First-principles data

When a V_Ni center in Ni₂Sc₂O₇ [Fd3̄m, no. 227] is calculated with r2SCAN with HSE06 band edges, the N_unpaired (q = +4) is 0.00, the N_unpaired (q = +2) is 0.00, the N_unpaired (q = +1) is 1, the N_unpaired (q = 0) is 0.00 and the N_unpaired (q = -1) is 1. When a V_Mg center in spinel Er₂MgSe₄ is calculated with r2SCAN+rVV10 with HSE06 band edges, the N_unpaired (q = -1) is 1 and the N_unpaired (q = -2) is 0.00. When a Cdᵢ center in CdZnSe₂ [P4̄m2, no. 115] is calculated with r2SCAN+rVV10 with HSE06 band edges (remark: further charges may be stable), the N_unpaired (q = +2) is 0.00, the N_unpaired (q = +1) is 1 and the N_unpaired (q = 0) is 0.00. When Mg on Al's site in Sr3Al2P4 [C2/c] is calculated with r2SCAN with HSE06 band edges (remark: further charges may be stable), the N_unpaired (q = 0) is 1 and the N_unpaired (q = -1) is 0.00. We ran r2SCAN+rVV10 with HSE06 band edges on a Si_W center in tungstenite (WS₂) [P6₃/mmc, no. 194] and found that its N_unpaired (q = -1) is 1 and its N_unpaired (q = -2) is 0.00. We ran r2SCAN with HSE06 band edges on a Zr_Y center in SrY₂O₄ [Cmcm, no. 63] (remark: further charges may be stable) and found that its N_unpaired (q = +1) is 0.00 and its N_unpaired (q = 0) is 1. We ran r2SCAN with HSE06 band edges on an Yᵢ center in YCuSe₂ [C2/m, no. 12] (remark: further charges may be stable) and found that its N_unpaired (q = +3) is 0.00, its N_unpaired (q = +2) is 1 and its N_unpaired (q = +1) is 0.00. When a C_O center in CaB₄O₇ [Pmn2₁, no. 31] (4b site (0.23, 0.86, 0.66)) is calculated with r2SCAN with HSE06 band edges (remark: further charges may be stable), the N_unpaired (q = +4) is 0.00, the N_unpaired (q = +2) is 0.00, the N_unpaired (q = +1) is 1, the N_unpaired (q = 0) is 0.00, the N_unpaired (q = -1) is 1 and the N_unpaired (q = -2) is 0.00. We ran r2SCAN with HSE06 band edges on a Hfᵢ center in Hf₂N₂S [P3̄m1, no. 164] (remark: further charges may be stable) and found that its N_unpaired (q = +4) is 0.00, its N_unpaired (q = +3) is 1, its N_unpaired (q = +2) is 0.00 and its N_unpaired (q = 0) is 0.00. When In on Sn's site in Ba2Sn [Pnma] is calculated with r2SCAN with HSE06 band edges, the N_unpaired (q = +1) is 2, the N_unpaired (q = 0) is 1 and the N_unpaired (q = -1) is 0.00. We ran r2SCAN with HSE06 band edges on a F_Se center in Li₈N₂Se [I4₁md, no. 109] and found that its N_unpaired (q = +1) is 0.00, its N_unpaired (q = 0) is 1 and its N_unpaired (q = -1) is 0.00. When Te on Cd's site in defect chalcopyrite CdAl2Te4 [I-4] is calculated with r2SCAN+rVV10 with HSE06 band edges (remark: further charges may be stable), the N_unpaired (q = +2) is 0.00, the N_unpaired (q = +1) is 1, the N_unpaired (q = 0) is 0.00 and the N_unpaired (q = -2) is 0.00. We ran r2SCAN with HSE06 band edges on a Hf_K center in K₂HfH₆ [P6̄2m, no. 189] and found that its N_unpaired (q = +3) is 0.00, its N_unpaired (q = +2) is 1, its N_unpaired (q = +1) is 2 and its N_unpaired (q = -1) is 2. We ran r2SCAN+rVV10 with HSE06 band edges on a Mgᵢ center in Ba₂MgBi₂ [Cmc2₁, no. 36] (remark: further charges may be stable) and found that its N_unpaired (q = +2) is 0.00 and its N_unpaired (q = +1) is 1. We ran r2SCAN+rVV10 with HSE06 band edges on Ca vacancy in Ca3AsCl3 [Pm-3m] (remark: further charges may be stable) and found that its N_unpaired (q = -1) is 1 and its N_unpaired (q = -2) is 0.00. When a vanadium dopant on a Ga site in BaSr₂GaO₄F [I4/mcm, no. 140] is calculated with r2SCAN with HSE06 band edges (remark: further charges may be stable), the N_unpaired (q = +2) is 0.00, the N_unpaired (q = +1) is 1, the N_unpaired (q = 0) is 2 and the N_unpaired (q = -1) is 3.